Computed values

Q: What does DFT (PBE) give for rhombohedral LaGaO3 (+1.2% (0001) biaxial strain)?
A: The ε_zz (z normal to the (0001) plane) is -0.750 %.

Q: What does r2SCAN meta-GGA give for Ti3ZrSi3Ge (space group Pm) (+2.4% (001) biaxial strain)?
A: The maximum first-shell bond length around zirconium is 2.939 angstrom and the ε_zz (z normal to the (001) plane) is -1.939 %.